DFT results

## cubic indium sesquioxide, Cu substitutional on In, S6-symmetric In site, neutral, 2 unpaired electrons, 1e20 defects/cm³
PBEsol (partly with r²SCAN force constants) + T-matrix and Boltzmann transport results
remark: the same calculation in r2SCAN missed its lab check; leaves out scattering by the defect's spin or reorientation
mean phonon scattering rate at 0.5 THz due solely to defect-induced IFC changes: 0.0094 ns⁻¹
mean phonon scattering rate at 1 THz due solely to defect-induced IFC changes: 0.12 ns⁻¹
mean phonon scattering rate at 1.5 THz due solely to defect-induced IFC changes: 0.56 ns⁻¹
mean phonon scattering rate at 2 THz due solely to defect-induced IFC changes: 1.8 ns⁻¹
mean phonon scattering rate at 3 THz due solely to defect-induced IFC changes: 20 ns⁻¹
mean phonon scattering rate at 4 THz due solely to defect-induced IFC changes: 21 ns⁻¹

## gaseous Ga(OAc)3
PBE0-D3(BJ) results
permanent dipole moment: 0.14 D
E_HOMO: -8.51 eV
theoretical energy difference between the LUMO and the HOMO: 8.24 eV
ZPE: 408.8 kJ mol⁻¹
entropy at 298 K and standard pressure: 534 J/(mol K)
ω of the strongest IR band (harmonic): 1540 1/cm

## gaseous HfMeCl3, name: trichloro(methyl)hafnium
ωB97M-V without VV10//ωB97X-D3(BJ) results
permanent dipole moment: 1.09 D

## HCN adsorbed at the (011) face of IrSi with Si termination (axis convention b < a < c)
RPBE//rev-vdW-DF2 results
remark: the same calculation in rev-vdW-DF2 missed its lab check on binding energies
free energy of adsorption with harmonic vibrational contributions at 200 °C and 10 Pa: 0.58 eV
free energy of adsorption with harmonic vibrational contributions at 300 °C and 10 Pa: 0.84 eV
free energy of adsorption with harmonic vibrational contributions at 400 °C and 10 Pa: 1.09 eV

## free pair of neutral carbon and nitrogen atoms, lowest electronic state found, head-on collision, by centre-of-mass energy
scalar-relativistic r²SCAN results
remark: not checked against measurements
closest-approach distance at 1 eV: 0.879 angstrom
closest-approach distance at 3 eV: 0.857 angstrom
closest-approach distance at 10 eV: 0.800 angstrom
closest-approach distance at 30 eV: 0.701 angstrom
closest-approach distance at 100 eV: 0.542 angstrom
closest-approach distance at 300 eV: 0.3576 angstrom

## gaseous Ru(OH), name: hydroxoruthenium
PBE0-D3(BJ)//ωB97X-D3(BJ) results
remark: not checked against measurements; not a one-electron transition, so may not be a spectrum's first strong band
EA_v: 0.80 eV

## the reaction RuH(PF2)(PF3)* → Ru(PF2)(PF3)* + H* on Ru(0001)
r²SCAN+rVV10//rev-vdW-DF2 results
remark: this method puts whole depositions too far uphill
reaction energy at infinite separation of the adsorbed species: -0.36 eV

## the gas-phase reaction PCl3 + HF → PFCl2 + HCl
transition-state theory on r²SCAN-D4//PBE0-D3(BJ) results
remark: not checked against measurements; the barrier from the reactants' complex may be much higher
log10(k_obs/s⁻¹) under pseudo-first-order conditions, 100 Pa co-reactant, 200 °C: -10.0
log10(k_obs/s⁻¹) under pseudo-first-order conditions, 100 Pa co-reactant, 300 °C: -7.6
log10(k_obs/s⁻¹) under pseudo-first-order conditions, 100 Pa co-reactant, 400 °C: -6.0

## gas-phase reaction SbH2(vinyl) → SbH2 + vinyl
a collision-limit estimate on CCSD(T)//PBE0-D3(BJ) results
remark: not checked against measurements
log10 of the upper-bound first-order rate constant (s⁻¹) in the high-pressure limit at 200 °C: -11.3
log10 of the upper-bound first-order rate constant (s⁻¹) in the high-pressure limit at 300 °C: -6.2
log10 of the upper-bound first-order rate constant (s⁻¹) in the high-pressure limit at 400 °C: -2.5

## surface reaction BN(ads) → B(ads) + N(ads) on Mo(321)
r²SCAN+rVV10//rev-vdW-DF2 results
remark: the same calculation in rev-vdW-DF2 missed its lab check
transition-state energy relative to the adsorbed reactant: 1.62 eV

## gaseous TaH, name: tantalum monohydride
B2GP-PLYP-D3(BJ)//ωB97X-D3(BJ) results
remark: not checked against measurements
anion VDE: 0.74 eV

## hafnium dioxide (space group Pca2₁, orthorhombic), C–vacancy complex (C(O)–v(O)), in its lowest form at each charge
r²SCAN results
remark: not checked against measurements
minimum principal component of the elastic dipole tensor, charge state -4, Fermi level at the valence band maximum (positive for expansion): -0.1 eV
middle principal elastic dipole moment at charge -4, Fermi level at VBM (sign convention: positive expands the crystal): 23.3 eV
largest principal value of the elastic dipole tensor in charge state -4 with the Fermi level at the VBM (positive for lattice expansion): 27.3 eV

## α-cristobalite SiO₂(101) terminated by 4.9 non-geminal single silanol groups per nm², reaction O-HfCl2(OH)* + H2O → O-HfCl(OH)2* + HCl (co-reactant's ligand exchange; following O-H* + HfCl4 → O-HfCl3* + HCl and then O-HfCl3* + H2O → O-HfCl2(OH)* + HCl; the grafted Hf is bonded to one O and one OH of the surface), 1.63 nm² cell
transition-state theory on r²SCAN+rVV10 results
remark: this method missed its lab check on barriers; the products lie above the transition state
log10 of the rate constant in s⁻¹ from the adsorbed state at 400 °C: 7.4

## C (space group Fd-3m), vacancy of C next to interstitial H, charge -1, spin 1, about C3v symmetry, nucleus: C with 1 H at 1.07 Å and 3 C at 1.51 Å, 2.73 Å from the atom with the most spin
HSE06 results
carbon-13 contact hyperfine coupling: -9.28 MHz
¹³C anisotropic hyperfine parameter b (A∥ = a + 2b): 0.15 MHz
Voronoi spin population of the atom: -0.005 electrons
integrated s spin density inside the atomic PAW sphere: -0.002 electrons
p-orbital spin population in the atom's PAW sphere: -0.005 electrons

## InGaZnO₄ quenched into the amorphous state at 270 K ps⁻¹, Ga atom (bonded to 4 O; 3.38 Å from the defect) at interstitial H (charge -1; as H on metal; nearest metals Zn at 1.7 Å, In at 2.0 Å, Zn at 2.1 Å, Ga at 2.7 Å and Ga at 3.4 Å)
LAK on r²SCAN geometries results
remark: such values missed their lab check; a learned potential made the glass; usually not the lowest form at this charge
⁷¹Ga quadrupolar coupling constant C_Q: 11.7 MHz

## monoclinic (P21/c) Hf₀.₅Zr₀.₅O₂ with La on 12.5% of cation sites and F on 6.25% of anion sites, stress-free, one quasi-random Hf14Zr14La4O60F4 cell
PBEsol results
remark: not checked against measurements
energy relative to the polar o-phase (Pca2_1): -30.0 meV per formula unit

## the gas-phase dissociative ionization e⁻ + SnF3(OH) → SnF2(OH)⁺ + F + 2 e⁻
r²SCAN-D4//ωB97X-D3(BJ) results
remark: not checked against measurements
E_th (thermochemical, 0 K): 13.99 eV

## fluorinated (-111) facet of m-ZrO₂ carrying 18.0 F per square nanometre, ligand transfer F* + TiCl4 → Cl* + TiFCl3, which hands Cl to a top Zr atom (originally bonded to 5 F and 3 O), 1.33 nm² cell
transition-state theory on RPBE//r²SCAN+rVV10 results
remark: r2SCAN+rVV10 missed its lab check on barriers; a higher saddle may lie on the way; a lower path may exist; the products lie above the transition state; the starting site has a lower form; the surface is metastable, as it has a lower form
log10 of the rate per vacant site in s⁻¹ for barrier crossing from the gas phase, 1 Torr and 150 °C: -17.8
log10 of the rate per vacant site in s⁻¹ for barrier crossing from the gas phase, 1 Torr and 250 °C: -14.3
log10 of the rate per vacant site in s⁻¹ for barrier crossing from the gas phase, 1 Torr and 350 °C: -12.0

## the reaction CH2NH2* → CH2NH* + H* on Si-terminated hexagonal MoSi2(10-11)
optB88-vdW//rev-vdW-DF2 results
remark: not checked against measurements; the surface itself rearranges
reaction energy at infinite separation of the adsorbed species: -0.45 eV

## non-crystalline In-Zn oxide of metal composition In:Zn = 1:1, O atom (bonded to 1 In and 3 Zn at 1.93 to 2.25 Å), defect-free, quenched sample 3
LAK on r²SCAN geometries results
remark: such values missed their lab check; a learned potential made the glass
NQCC C_Q for ¹⁷O: 2.45 MHz

## amorphous multicomponent oxide with In, Ga and Zn cations in a mole ratio of 3:1:2, O atom (bonded to 1 In and 2 Zn at 1.90 to 1.99 Å), defect-free, quenched sample 7
LAK on r²SCAN geometries results
remark: such values missed their lab check; a learned potential made the glass
NQCC C_Q for ¹⁷O: 3.40 MHz

## tetragonal dimolybdenum nitride
r²SCAN + SOC results
remark: not checked against measurements; the phonons aren't converged; the lattice has imaginary phonons at 295 K in one or more functionals
ρ₀λ product along a (constant mean free path approximation): 7.92 ×10⁻¹⁶ Ω m²
ρ₀λ product along c (constant mean free path approximation): 8.96 ×10⁻¹⁶ Ω m²
(ρ₀λ)_avg, average over transport directions, constant mean free path: 8.24 ×10⁻¹⁶ Ω m²

## homogeneous gas reaction in which HfCl₄ and SiH₂Cl₂ swap ligands to yield HfHCl₃ and SiHCl₃
ωB97X-D3(BJ) results
interatomic distance R(Hf-H) of the newly created bond in the first product: 1.83 angstrom
Mayer bond index for the Hf-H bond formed in the first product: 0.98
net atomic charge of Hf in the first product by Hirshfeld partitioning: 0.66 e
r(Si–Cl) for the bond formed in the second product: 2.03 angstrom
MBO(Si–Cl) for the new bond in the second product: 1.22
Hirshfeld charge on Si in the second product: 0.35 e

## V_Si near the 4H-SiC/SiO₂ interface, SiO₂ on both polar faces, 3.2 Å into the 4H-SiC from interface 1, the Si face, (0001), of 4H-SiC against SiO2, at a site bonded to 4 C
HSE06 results
remark: one site in one model; this method missed its lab check
isotropic C-13 hyperfine coupling of the atom with the most spin at charge state -3: 119.1 MHz